## Co3PtNi2 (I41/amd, no. 141)
LDA+SOC results
density of states within about 0.4 eV of the Fermi level: 1.299 states/eV per atom
largest spin moment on one atom: 1.640 μB
largest orbital moment on one atom, in size: 0.073 μB

## TiV2 (P63/mmc, no. 194)
DFT (r2SCAN) results
density of states within about 0.4 eV of the Fermi level: 1.888 states/eV per atom

## La8P4S3 (C2/m, no. 12)
DFT (r2SCAN) results
density of states within about 0.4 eV of the Fermi level: 0.543 states/eV per atom

## HfWSi (Pnma, no. 62)
vdW-DF3-opt1 results
density of states within about 0.4 eV of the Fermi level: 0.404 states/eV per atom